intermetallic Ru6Ga5Al [Pmmm] by PBE => formation enthalpy -0.34 eV per atom
YSc6N7 (yttrium scandium nitride) [C2/m] by r²SCAN => formation enthalpy -2.16 eV per atom
HfZrP2ICl, sheet by PBE (remark: doubtful: it includes the strain energy of another functional's geometry) => formation enthalpy -1.01 eV per atom
AgAlSSe [Cc] by PBE => formation enthalpy -0.69 eV per atom